Calculated properties

NH4LiZnBr4 [Pna21] by DFT (r2SCAN) → magnetic moment per atom 0.00 μB per atom
MgIn₄Se₇ [C2] by HSEsol → static εr 9.6
NaLi11P4 [P3m1] by r2SCAN+rVV10 → ΔEf -0.75 eV/atom
MoP₂S₂ [P3m1], temperature: 300 by r2SCAN+rVV10 → r2SCAN BTE lattice thermal conductivity along c at 300 K 0.73 W m-1 K-1
ordered RbInTe₀.₅S₁.₅ [C2/c] by hybrid DFT (HSE06) → calculated lowest direct bandgap 2.67 eV
CuGe₂O₅ [Pnma] by hybrid DFT (HSE06) → calculated lowest direct bandgap 4.33 eV, mass density 3.98 g/cm3, decomposition energy ΔEd (compound minus competing phases) -5 meV/atom
La₃MnON₄ [I4/mcm] by DFT (r2SCAN) → bulk modulus B0 147 GPa
Ba₂PbInTi₂Nb₂O₁₂(1 0 0) [P4̄m2] by DFT (r2SCAN) → surface energy σ 0.93 J/m2
ZnBe₃₁O₃₂ [P4̄3m] by DFT (r2SCAN) → average volume per atom 7.0 Å3/atom
Ir₂SiS₃ [P2₁] by hybrid DFT (HSE06) → ΔEf -0.66 eV/atom
Cu3TaTe3Se [R3m], temperature: 600, bands: hse06, carriers: electrons, doping: 19 by strained cells' stresses (r2SCAN) → longitudinal modulus M passed to AMSET 67 GPa
YTe3Se [P4/nmm] by DFT (r2SCAN) → spin polarization of the current (negative for minority spin) 0.00 %, minimum plasma frequency over all directions 0.48 eV, largest principal value of the plasma frequency tensor 8.52 eV, ρλ product 15.9 10⁻¹⁶ Ω m², ρ × λ (best axis) 10.6 10⁻¹⁶ Ω m², rms electron velocity at the Fermi level 14.42 10⁵ m/s
CaHgSi [F4̄3m] by DFT (r2SCAN) → average volume per atom 24.4 Å3/atom
Th₂AsI₂ [R3̄m], gap: HSE06, wavelength: 193, period: 100, width: 30, height: 150 by Meep, on r2SCAN → extinction ratio of the wire-grid polariser at a wavelength of 193 nm 30.1 dB, pass-axis transmittance of the wire grid at 193 nm 27 %
ordered Ge₀.₅Si₀.₅S₂ [I4̄], wavelength: 248, thickness: 2000, diameter: 50, bias: 3, gap: HSE06, bands: semilocal by a photodiode's simulation (drift-diffusion, with HSE06's gap and AMSET on r2SCAN's bands) → photodiode f_3dB 1.43 GHz, QE at 248 nm 100 %, bandwidth-efficiency product 1.43 GHz, saturation photocurrent density 66.4 A/cm²
demicheleite-(I) (BiSI), temperature: 900, bands: hse06, carriers: electrons, doping: 19 by strained cells' stresses (r2SCAN) → longitudinal modulus M passed to AMSET 25 GPa
Sc₃SiB₅ [R32] by r2SCAN+rVV10 → magnetic moment per atom 0.00 μB per atom
ε-Ag3Sn [Pmmn] by G0W0@r2SCAN → τe at 2 eV (G₀W₀) 17.2 fs, hot-electron inelastic mean free path at 2 eV calculated with G0W0 16.3 nm, hot-electron inelastic mean free path at 5 eV calculated with G0W0 3.7 nm, τh at 2 eV (G₀W₀) 13.9 fs, hole IMFP at 2 eV (G0W0) 12.9 nm
Tb₃PSe₂ [Immm] by DFT (r2SCAN) → bulk modulus B0 86 GPa
Tl₂MgNiAl₁₀F₃₆ [P1̄] by DFT (r2SCAN) → rigidity modulus 55 GPa, Young's modulus of elasticity 124 GPa
KPt₂Be₂ [I4/mmm], spin-orbit: if heavy by Eliashberg theory (on r2SCAN's linear response, with PBEsol's spin-orbit correction) → superconducting Tc within the isotropic approximation to Eliashberg theory 0.0 K, anisotropic Eliashberg Tc with the r2SCAN functional (incl. SOC correction, if any) 0.0 K, λ 0.30, Allen-Dynes logarithmic average frequency ωln (r2SCAN, any SOC correction included) 15.8 meV, linear specific heat coefficient γel (r2SCAN, incl. any SOC correction) 3.34 mJ/(mol K²), electron–phonon coupling constant times mean square phonon energy (r2SCAN, including any spin–orbit correction) 275 meV²
ScHf₃N₄ [R3̄m] by DFT (r2SCAN) → average volume per atom 11.5 Å3/atom
ScIn(PO₄)₂ [I4̄m2] by hybrid DFT (HSE06) → calculated lowest direct bandgap 5.96 eV, mass density 4.50 g/cm3, decomposition energy ΔEd (compound minus competing phases) 28 meV/atom
V3B4 [P42/nmc] by DFT (r2SCAN) → r2SCAN plasma frequency 3.85 eV, 300 K resistivity of 8-nm-wide square nanowires calculated with the r²SCAN functional 28.0 micro-ohm cm, ρph(77 K) from Ziman's formula with r2SCAN 0.49 micro-ohm cm, τ_Drude (300 K, r2SCAN) 23.6 fs, temperature coefficient of resistivity (TCR) due to electron-phonon scattering at 300 K 0.495 % per K, maximum-to-minimum directional resistivity ratio from the r²SCAN functional 1.49
LiSrAl₃ [I4̄m2] by DFT (LDA) → bulk modulus B0 49 GPa
NaScTi₂O₆ [P2₁/m] by PBE0 → average volume per atom 13.3 Å3/atom
Y₂Tc₃Ru(101̄1) [P6₃/mmc] by DFT (r2SCAN) → WF 3.13 eV
α-MoTe₂ by r2SCAN+rVV10 → lattice contribution to the thermal conductivity at 300 K, maximized over direction (Boltzmann equation, r2SCAN functional) 26.13 W m-1 K-1
orthorhombic WO₂ [Pnma] by hybrid DFT (HSE06) → magnetic moment per atom 0.00 μB per atom
NaSc₂PS₂(011̄1) [P3̄m1] by r2SCAN+rVV10 → surface energy σ 0.92 J/m2
CuGeSiAsTe [P2₁/c] by DFT (r2SCAN) → ΔEf -0.04 eV/atom
CsBiSb [C2/m] by r2SCAN+rVV10 → magnetic moment per atom 0.00 μB per atom